Calculated properties

- Zr7Mo [P4/mmm]: SevenNet-0 (machine-learned potential) E_f -0.01 eV/atom
- MoMnAs [No. 215]: r²SCAN+rVV10 calculated E_g 0.00 eV
- CaCu2O3 [No. 65]: DFT (LDA) density of states within about 0.2 eV of the Fermi energy 0.320 states/eV per atom
- Pb2GeO4 [No. 139], at 16 GPa: DFT-PBEsol atomic volume 12.2 A^3/atom
- CBr3F3Si [No. 12], on the lattice of CCl3F3Si: vdW-DF-C09 average electron effective mass 1.40 m_e
- Au2Ni2SnBi [No. 63]: PET-OMat-S (machine-learned potential) Voigt–Reuss–Hill shear modulus 25.58 GPa, Young's modulus E in the Hill approximation 70.36 GPa, ν_VRH 0.375, v_L (polycrystal) 3.234 km s⁻¹, v_t (polycrystal) 1.444 km s⁻¹, elastic Debye temperature θ_D 182.0 K
- Ba2SrAlO [No. 123]: MACE-MPA-0 (machine-learned potential) frequency of the lowest Γ-point optical mode (negative values denote imaginary frequencies) 50.48 cm^-1
- Mn3Ge [No. 221], -3% uniaxial strain along [001]: DFT-PBEsol density 8.512 g/cm3, average nearest-neighbor distance 2.522 angstrom, shortest center-to-vertex distance in the Mn coordination polyhedron 2.522 angstrom, maximum distance from Mn to its first-shell neighbors 2.578 angstrom, mean transverse strain ε_trans 1.460 %